Computed values

DFT-r2SCAN run on Ti6FeSi2 (P-62m) finished: shear modulus μ = 86.5 GPa, E = 217 GPa, lateral contraction ratio ν = 0.25, D_calc = 4.86 g cm⁻³, modulus of hydrostatic compression = 145 GPa, universal anisotropic index = 0.21
DFT-r2SCAN run on La2Mg4PdCu (Amm2) finished: shear modulus μ = 26.6 GPa, E = 68.3 GPa, lateral contraction ratio ν = 0.28, D_calc = 4.79 g cm⁻³, modulus of hydrostatic compression = 52.3 GPa, universal anisotropic index = 1.1